Task: estimate the r2SCAN result for Pd7Pt5 (space group C2/m).
Answer: maximum ρλ over the transport axes 7.88 ×10⁻¹⁶ Ω m²

Task: estimate the r2SCAN result for LaRh6Si3Sb (space group P-6m2).
Answer: maximum ρλ over the transport axes 23.7 ×10⁻¹⁶ Ω m²

Task: estimate the r2SCAN result for HoCoGa (space group Pnma).
Answer: maximum ρλ over the transport axes 38.4 ×10⁻¹⁶ Ω m²

Q: What does r2SCAN give for La6Mg5Ga (space group Cmmm)?
A: The maximum ρλ over the transport axes is 34.6 ×10⁻¹⁶ Ω m².

Q: What does r2SCAN give for ZrCrMn (space group Imma)?
A: The maximum ρλ over the transport axes is 16.1 ×10⁻¹⁶ Ω m² and the degree of transport spin polarisation is -13 %.

Task: estimate the r2SCAN result for Sr2CaLaO4 (space group P2/m).
Answer: maximum ρλ over the transport axes 26.0 ×10⁻¹⁶ Ω m²

Task: estimate the r2SCAN result for Sr2RhPt3As4 (space group P-4m2).
Answer: maximum ρλ over the transport axes 51.5 ×10⁻¹⁶ Ω m²

Q: What does r2SCAN give for Rh4Si3Sb (space group Pm)?
A: The maximum ρλ over the transport axes is 84.5 ×10⁻¹⁶ Ω m².

Task: estimate the r2SCAN result for Mn3Ga4 (space group C2/m).
Answer: maximum ρλ over the transport axes 38.2 ×10⁻¹⁶ Ω m²

Task: estimate the r2SCAN result for Ru5PdAl6 (space group Immm).
Answer: maximum ρλ over the transport axes 12.8 ×10⁻¹⁶ Ω m²

Q: What does r2SCAN give for Cu2GaSeS2 (space group Cc)?
A: The maximum ρλ over the transport axes is 34.8 ×10⁻¹⁶ Ω m².

Task: estimate the r2SCAN result for Ba2CdGa7 (space group P-4m2).
Answer: maximum ρλ over the transport axes 45.3 ×10⁻¹⁶ Ω m²

Task: estimate the r2SCAN result for Au4Bi (space group Imma).
Answer: maximum ρλ over the transport axes 31.2 ×10⁻¹⁶ Ω m²

Q: What does r²SCAN+rVV10 give for Sc3Sb2Te (space group Immm)?
A: The maximum ρλ over the transport axes is 25.0 ×10⁻¹⁶ Ω m².

Task: estimate the r2SCAN result for Zr2Ni5Ir (space group Pbam).
Answer: maximum ρλ over the transport axes 23.1 ×10⁻¹⁶ Ω m²

Task: estimate the r2SCAN result for Zr2Ni4Al3 (space group Cmce).
Answer: maximum ρλ over the transport axes 21.1 ×10⁻¹⁶ Ω m²

Task: estimate the r²SCAN+rVV10 result for Ba2Cu (space group I4/mmm).
Answer: maximum ρλ over the transport axes 28.7 ×10⁻¹⁶ Ω m²

Q: What does r2SCAN give for CaIrSn5 (space group P4/mmm)?
A: The maximum ρλ over the transport axes is 21.3 ×10⁻¹⁶ Ω m².

Q: What does r2SCAN give for Ti3AuC (space group Cmcm)?
A: The maximum ρλ over the transport axes is 44.3 ×10⁻¹⁶ Ω m².

Task: estimate the r2SCAN result for Ti2VRh9 (space group P4/mmm).
Answer: maximum ρλ over the transport axes 10.2 ×10⁻¹⁶ Ω m²

Q: What does r2SCAN give for Zr3Cu4Sn6 (space group I4/mmm)?
A: The maximum ρλ over the transport axes is 58.1 ×10⁻¹⁶ Ω m².

Q: What does r2SCAN give for Sr2YSnO6 (space group P2_1/c)?
A: The maximum ρλ over the transport axes is 122 ×10⁻¹⁶ Ω m² and the degree of transport spin polarisation is -100 %.

Task: estimate the r2SCAN result for Nb2V4Au3C3 (space group C2/c).
Answer: maximum ρλ over the transport axes 19.8 ×10⁻¹⁶ Ω m²

Q: What does r2SCAN give for Ba8Ni2Ag (space group C2/m)?
A: The maximum ρλ over the transport axes is 53.7 ×10⁻¹⁶ Ω m² and the degree of transport spin polarisation is -14 %.

Q: What does r2SCAN give for Hf3Cu4Si4 (space group Immm)?
A: The maximum ρλ over the transport axes is 22.2 ×10⁻¹⁶ Ω m².

Q: What does r2SCAN give for La5Ni (space group Cmcm)?
A: The maximum ρλ over the transport axes is 59.5 ×10⁻¹⁶ Ω m².

Task: estimate the r2SCAN result for MgAg4 (space group Immm).
Answer: maximum ρλ over the transport axes 10.2 ×10⁻¹⁶ Ω m²

Task: estimate the r2SCAN result for ZnGa5Sn (space group P4/mmm).
Answer: maximum ρλ over the transport axes 9.04 ×10⁻¹⁶ Ω m²

Q: What does r2SCAN give for Mg2Rh3Te (space group P-3m1)?
A: The maximum ρλ over the transport axes is 17.1 ×10⁻¹⁶ Ω m² and the degree of transport spin polarisation is 50 %.

Task: estimate the r2SCAN result for Cr4Al8Si3 (space group P-1).
Answer: maximum ρλ over the transport axes 131 ×10⁻¹⁶ Ω m²

Task: estimate the r2SCAN result for Mg4IrAg3 (space group P4/mmm).
Answer: maximum ρλ over the transport axes 17.4 ×10⁻¹⁶ Ω m²

Task: estimate the r2SCAN result for Y2Pd2Al (space group C2/c).
Answer: maximum ρλ over the transport axes 28.6 ×10⁻¹⁶ Ω m²